Simulation summary

With r²SCAN+SOC, we obtain for the (001) surface of Sr-La-In compound SrLa5In6 (Immm) (8.3 Å film) (remark: doubtful: it includes the strain energy of another functional's geometry) a surface energy σ of 0.8 J/m².

With hybrid DFT (HSE06), we obtain for the (11-20) surface of cadmium zinc sulfide CdZn2S3 (R3m) (7.8 Å film) a surface energy σ of 0.4 J/m².

With PBEsol+U, we obtain for the (001) surface of CrBr2 (P42/mnm) (9.4 Å film) (remark: doubtful: it includes the strain energy of another functional's geometry) a surface energy σ of 0.6 J/m².

With SevenNet-0 (machine-learned potential), we obtain for the (001) surface of Cd4HgO5 (I4/m) (4.7 Å film) a surface energy σ of 0.5 J/m².

With SevenNet-0 (machine-learned potential), we obtain for the (100) surface of Cu-Ga-Al compound CuGaAl (P4/nmm) (4.1 Å film) a surface energy σ of 0.8 J/m².

Calculations on the (110) surface of Y-Sc compound YSc4 (I4/m) (15.5 Å film) with PET-OMAD-S (machine-learned potential) yield a surface energy σ of 1.3 J/m².

Calculations on the (100) surface of yttrium scandium arsenide Y4ScAs5 (I4/m) (9.0 Å film) with DFT (LDA) (remark: doubtful: it includes the strain energy of another functional's geometry) yield a surface energy σ of 1.2 J/m².

Calculations on the (010) surface of silver indium titanium sulfide AgInTiS3 (Cmcm) (7.6 Å film) with HISS (remark: doubtful: it includes the strain energy of another functional's geometry) yield a surface energy σ of 0.4 J/m².

Calculations on the (100) surface of Mg3WRh4 (I4/mmm) (10.9 Å film) with SOGGA (remark: doubtful: it includes the strain energy of another functional's geometry) yield a surface energy σ of 2.1 J/m².

Calculations on the (100) surface of Y-Ti-Ir compound YTi2Ir2 (I4/mmm) (8.4 Å film) with hybrid DFT (HSE06) (remark: doubtful: it includes the strain energy of another functional's geometry) yield a surface energy σ of 1.9 J/m².

Calculations on the (11-20) surface of BaSrZn2SiSn (P3m1) (4.4 Å film) with MACE-MPA-0 (machine-learned potential) yield a surface energy σ of 0.7 J/m².

Calculations on the (100) surface of Ti-Ni-Al compound TiNi2Al5 (I4/mmm) (5.9 Å film) with HSE12s (remark: doubtful: it includes the strain energy of another functional's geometry) yield a surface energy σ of 1.9 J/m².

With DFT (r2SCAN), we obtain for the (010) surface of barium strontium sulfide Ba2SrS3 (Immm) (9.3 Å film) a surface energy σ of 0.4 J/m².

With SevenNet-0 (machine-learned potential), we obtain for the (11-20) surface of calcium copper arsenide CaCuAs (P-6m2) (10.2 Å film) a surface energy σ of 0.8 J/m².

With r²SCAN+rVV10, we obtain for the (100) surface of YNi2Sb2 (P4/nmm) (6.5 Å film) a surface energy σ of 1.0 J/m².

With DFT (r2SCAN), we obtain for the (11-20) surface of Ti3VAl2N2 (P3m1) (5.9 Å film) a surface energy σ of 2.3 J/m².